Within HSE06-D3(BJ)//r²SCAN+rVV10, tricarbonyl(trimethylenemethane)ruthenium adsorbed on a full inhibitor layer of 2,2,6,6-tetramethyl-3,5-heptanedione (enol) (bound by Hthd + NH2* → C11H19O2* + NH3; 1.7 per nm²) on NH2/NH-terminated amorphous Si3N4 (4.3 NH2/nm², 4.3 NH/nm²) (1.16 nm² surface unit cell) (remark: not checked against measurements; one patch of a glass that a learned potential made; the slab has a lower form) is found to have a non-dissociative adsorption energy (negative if bound) of -0.51 eV.

Tricarbonyl(2,3-dimethylbutadiene)ruthenium adsorbed on a full inhibitor layer of (dimethylamino)trimethylsilane (bound by SiMe3(NMe2) → SiC5H14N* + ½ H2; 1.9 per nm²) on clean Ru(0001) (1.57 nm² surface unit cell) was studied in optB88-vdW//r²SCAN+rVV10 (remark: not checked against measurements; it binds more strongly between the inhibitors), where its non-dissociative adsorption energy (negative if bound) equals -0.66 eV.

MoF6 adsorbed on a full inhibitor layer of butylphosphonic acid (bound by BuPO3H2 + OH* → PC4H10O3* + H2O; 3.4 per nm²) on amorphous SiO2 with 4.1 OH per 100 Å² of surface (1.45 nm² surface unit cell) was studied in HSE06-D3(BJ)//r²SCAN+rVV10 (remark: not checked against measurements; one patch of a glass that a learned potential made; the slab has a lower form), where its non-dissociative adsorption energy (negative if bound) equals -0.63 eV.

Hf(NO3)4 adsorbed on a full inhibitor layer of (dimethylamino)trimethylsilane (bound by SiMe3(NMe2) → SiC5H14N* + ½ H2; 2.0 per nm²) on bare W(110) (1.48 nm² cell) was studied in rev-vdW-DF2//r²SCAN+rVV10 (remark: not checked against measurements; the adsorbed precursor is ionized, so this holds only at about one per cell), where its non-dissociative adsorption energy (negative if bound) equals -1.06 eV.

Tetrakis(dimethylamido)hafnium adsorbed on a full inhibitor layer of ethanol (bound by EtOH → C2H5O* + ½ H2; 5.9 per nm²), less one molecule per cell, on clean Mo(110) (1.54 nm² surface unit cell) was studied in rev-vdW-DF2//r²SCAN+rVV10 (remark: not checked against measurements; the reference layer relaxed to a lower form), where its non-dissociative adsorption energy (negative if bound) equals -0.55 eV.

Within rev-vdW-DF2//r²SCAN+rVV10, MoOCl4 adsorbed on a full inhibitor layer of bis(dimethylamino)dimethylsilane (bound by SiMe2(NMe2)2 → SiC4H12N* + C2H6N*; 1.1 per nm²), less one molecule per cell, on bare TiN(100) (1.78 nm² cell) (remark: not checked against measurements; its electronic state is in doubt) is found to have a non-dissociative adsorption energy (negative if bound) of -5.45 eV.

Within ωB97M-V//r²SCAN+rVV10, methoxo(methyl)bis(methylcyclopentadienyl)hafnium adsorbed on hydroxylated m-ZrO2(-111) with 4.5 bridging OH/nm² (1.33 nm² surface unit cell) (remark: not checked against measurements; includes a rearrangement of the surface) is found to have a non-dissociative adsorption energy (negative if bound) of -1.85 eV.

Tetrakis(tert-butoxo)hafnium adsorbed on amorphous Al2O3 with 7.2 OH per 100 Å² of surface (2.22 nm² surface unit cell) was studied in optB88-vdW//r²SCAN+rVV10 (remark: not checked against measurements; includes a surface proton's move; one patch of a glass that a learned potential made; the slab has a lower form), where its non-dissociative adsorption energy (negative if bound) equals -2.31 eV.

Within HSE06-D3(BJ)//r²SCAN+rVV10, MoCl5 adsorbed on a full inhibitor layer of bis(dimethylamino)dimethylsilane (bound by SiMe2(NMe2)2 + H* → SiC4H12N* + C2H7N; 1.7 per nm²) on amorphous HfO2 with 6.7 OH per 100 Å² of surface (1.19 nm² surface unit cell) (remark: not checked against measurements; its electronic state is in doubt; one patch of a glass that a learned potential made) is found to have a non-dissociative adsorption energy (negative if bound) of -0.89 eV.